Computed values

| compound | theory | remark | bond dissociation energy at 0 K [eV] |
|---|---|---|---|
| the gas-phase dissociation SbH2(SiH3) → SbH2 + SiH3 | ωB97M-V//ωB97X-D3(BJ) | not checked against measurements | 2.46 |
| gas-phase dissociation MoCl4(OMe) → MoCl4 + OCH3 | ωB97M-V//ωB97X-D3(BJ) | not checked against measurements | 2.11 |
| reaction Al(NH3)(g) → Al(g) + NH3(g) | PBE0-D3(BJ)//ωB97X-D3(BJ) | not checked against measurements; a structure keeps a stray imaginary mode | 0.57 |
| the gas-phase dissociation PCl2(NEtMe) → PCl2 + NEtMe | B2GP-PLYP-D3(BJ)//ωB97X-D3(BJ) | not checked against measurements | 3.08 |
| the gas-phase dissociation Nb(vinyl)F4 → Nb(vinyl)F3 + F | ωB97M-V//ωB97X-D3(BJ) | not checked against measurements | 5.27 |
| gas-phase dissociation disilazane → NSi2H6 + H | CCSD(T)//ωB97X-D3(BJ) | not checked against measurements | 4.71 |
| gas-phase dissociation BH3(NHMe2) → BH3 + HNMe2 | B2GP-PLYP-D3(BJ)//ωB97X-D3(BJ) | not checked against measurements | 1.44 |
| reaction Os(OH)4(g) → Os(OH)3(g) + OH(g) | r²SCAN-D4//ωB97X-D3(BJ) | not checked against measurements; a ground state's spin is unsure | 3.30 |